{"formula": "Ca2Al2Hf2O9", "sg": "Pbcn", "case": "Sc on Hf's site, in the growth that favours it most", "xc": "r2SCAN with HSE06 band edges", "defect formation energy at the valence band maximum (q = 0) [eV]": 1.23, "defect formation energy at the valence band maximum (q = -1) [eV]": 2.75}